First-principles data

O vacancy in low-density a-InGaZnO4 (density 5.24 g/cm³), 168-atom sample no. 7 / HSE06 (relaxed in HSE06) + transition-state theory with r²SCAN prefactors (remark: a learned potential made the glass; not checked against measurements; corrected for the glass's own relaxation; a lower path may be missing) / activation energy for defect diffusion (charge +2, 100–400 °C): 1.41 eV / log10 of the diffusion pre-exponential factor D0 in cm²/s, charge state +2, 100 to 400 °C: -0.2